With HSE03, we obtain for Zr4SeS3 [C2] (remark: doubtful: it includes the strain energy of another functional's geometry) an energy of mixing from ZrS and ZrSe in the I41md structure of 17.08 meV/atom.
Calculations on Zr2SeS [Pc] with HSE06 (remark: doubtful: it includes the strain energy of another functional's geometry) yield an energy of mixing from ZrS and ZrSe in the I41md structure of 25.79 meV/atom.